{"compound": "triclinic Ca3 Ce1 K1 O13 V3", "space_group": "P-1, #2", "method": "r2SCAN+U", "magnetic moment per atom [μ_B/atom]": 0.00}
{"compound": "CuSc15O16(SeO3)8", "space_group": "P1", "method": "r²SCAN", "magnetic moment per atom [μ_B/atom]": 0.03}
{"compound": "TaW2Sn", "space_group": "P4/nmm", "method": "r²SCAN", "magnetic moment per atom [μ_B/atom]": 0.00}
{"compound": "ZrAl2", "space_group": "Cmmm", "method": "r²SCAN", "magnetic moment per atom [μ_B/atom]": 0.00}
{"compound": "monoclinic Co4 Ge1 Ni1", "space_group": "C2/m, #12", "method": "r²SCAN", "magnetic moment per atom [μ_B/atom]": 1.26}
{"compound": "trigonal Ni1 O4 Th2", "space_group": "P-3m1, #164", "method": "r²SCAN", "remark": "the magnetic order is undecided", "magnetic moment per atom [μ_B/atom]": 0.11}
{"compound": "monoclinic Mo1 O5 P1", "space_group": "Cc, #9", "method": "r2SCAN+U", "magnetic moment per atom [μ_B/atom]": 0.00}
{"compound": "monoclinic Ga1 Mg18 Ni8 Sb8 Te12 Zn1", "space_group": "Pm, #6", "method": "r2SCAN+rVV10", "magnetic moment per atom [μ_B/atom]": 0.00}
{"compound": "rhombohedral Ga2 Se4 Zr1", "space_group": "R3m, #160", "method": "HSE", "magnetic moment per atom [μ_B/atom]": 0.00}
{"compound": "GdHfO2N", "space_group": "Pnma", "method": "r²SCAN", "magnetic moment per atom [μ_B/atom]": 0.00}
{"compound": "monoclinic Nb3 Pd5 Rh8", "space_group": "C2/m, #12", "method": "r²SCAN", "magnetic moment per atom [μ_B/atom]": 0.00}
{"compound": "orthorhombic N1 O2 Ta1 Ti2", "space_group": "Amm2, #38", "method": "r²SCAN", "magnetic moment per atom [μ_B/atom]": 0.00}
{"compound": "La8Ga16O35Se", "space_group": "Cm", "method": "r2SCANh", "magnetic moment per atom [μ_B/atom]": 0.00}
{"compound": "tetragonal Al1 Ge1 Ni4 Zn2", "space_group": "I4/mmm, #139", "method": "r²SCAN", "magnetic moment per atom [μ_B/atom]": 0.00}
{"compound": "rhombohedral Bi6 K5 Te12", "space_group": "R-3m, #166", "method": "r2SCAN+rVV10", "magnetic moment per atom [μ_B/atom]": 0.00}
{"compound": "orthorhombic S4 Sn1 Sr3", "space_group": "Pmmm, #47", "method": "r2SCAN+rVV10", "magnetic moment per atom [μ_B/atom]": 0.00}